DFT (r2SCAN) run on cobalt palladium arsenide (CoPdAs) [No. 189] finished: total magnetic moment per atom = 0.00 μB/atom
DFT (r2SCAN) run on Er-Rh-Zn compound Er₂Rh₃Zn [No. 164] (remark: 4f moments left out) finished: total magnetic moment per atom = 0.00 μB/atom
DFT (PBE) run on ordered K₁.₅Na₀.₅O [No. 72] finished: total magnetic moment per atom = 0.00 μB/atom
r2SCAN+rVV10 run on Cs2Hg3Se4 [Ibam] finished: total magnetic moment per atom = 0.00 μB/atom
DFT (PBE) run on cesium metaphosphate [No. 36] finished: total magnetic moment per atom = 0.00 μB/atom
DFT (PBE) run on chromium beryllium boride (CrBeB) [No. 63] finished: total magnetic moment per atom = 0.00 μB/atom
r2SCAN+rVV10 run on CaBe2Ge2-type YIr₂Si₂ finished: total magnetic moment per atom = 0.00 μB/atom
HSE06+D3 run on BeGeF4 [P21] finished: total magnetic moment per atom = 0.00 μB/atom
DFT (r2SCAN) run on Be₃O(CN₂)₂ [No. 156] finished: total magnetic moment per atom = 0.00 μB/atom
r2SCAN+U run on Ca2FeZrO6 [P21/c] finished: total magnetic moment per atom = 0.00 μB/atom
r2SCAN+U run on RbCoO2 [P212121] finished: total magnetic moment per atom = 0.00 μB/atom
r2SCAN+U run on Mn₂O₃(OH) [No. 6] (remark: the magnetic order is undecided) finished: total magnetic moment per atom = 0.00 μB/atom
DFT (r2SCAN) run on strontium indium phosphide (SrIn₂P₂) [No. 194] finished: total magnetic moment per atom = 0.00 μB/atom
DFT (r2SCAN) run on LiAlSi2O6 [P1] finished: total magnetic moment per atom = 0.00 μB/atom
DFT (PBE) run on ammonium chloride [No. 129] finished: total magnetic moment per atom = 0.00 μB/atom
r2SCAN+U run on sodium nickel manganese chloride (Na₂NiMn₄Cl₁₃) [No. 2] (remark: the magnetic order is undecided) finished: total magnetic moment per atom = 0.60 μB/atom